Calculated properties

[MS-B86bl] paramontroseite VO₂, H_{O} (site 1 of 2), substitution level 1/16 (remark: doubtful: it includes the strain energy of another functional's geometry): substitution energy = 3.38 eV
[PBEsol] Ti₄VAl₂C₃ [R3̄m, #166], Cl_{C} (next to 3 Ti and 3 V), substitution level 1/12: substitution energy = 2.32 eV
[r²SCAN] Mg5Al9 [R-3m], Zn substituting for Al (site 1 of 3), 1 in 36: substitution energy = -0.19 eV
[PBEsol] FeCo6Ge [P-6m2], Ni substituting for Co (site 1 of 2), 1 in 18: substitution energy = -0.14 eV
[TM] TaTe₄ [C2/c, #15], Co_{Ta}, substitution level 1/6 (remark: doubtful: it includes the strain energy of another functional's geometry): substitution energy = 2.14 eV
[HSE06] Sr7In3O2 [P2/m], Bi substituting for In (next to 2 In and 10 Sr), 1 in 6 (remark: doubtful: it includes the strain energy of another functional's geometry): substitution energy = -0.79 eV
[HSE06+D3(BJ)] CdHg₂S₃ [C2, #5], Zn_{Hg}, substitution level 1/8 (remark: doubtful: it includes the strain energy of another functional's geometry): substitution energy = -0.77 eV
[PBEsol] Ag₇Al [Fm3̄m, #225], Sn_{Al}, substitution level 1/4: substitution energy = 0.18 eV